Formula, Case, Functional, Remark, "Charge transition level above the a-InGaZn4O7 VBM for +3 → +2, at the fixed geometry of the initial charge state [eV]", Franck-Condon relaxation energy in charge state +2 after the vertical transition from +3 [eV], "Charge transition level above the a-InGaZn4O7 VBM for +2 → +3, at the fixed geometry of the initial charge state [eV]", Franck-Condon relaxation energy in charge state +3 after the vertical transition from +2 [eV], ΔQ (+3/+2) [amu^½ Å]
O-site N near the a-Al2O3/a-InGaZn4O7 interface, "1.0 Å into the amorphous InGaZn4O7 from interface 1, at a site bonded to 1 Al + 2 Ga + 1 Zn", hybrid DFT (HSE06), one site in one model; a metastable level; the glass itself may hold the carrier; includes a wider rearrangement of the stack; this method missed its lab check; includes rebonding, 2.47, 1.53, -0.39, 1.34, 5.0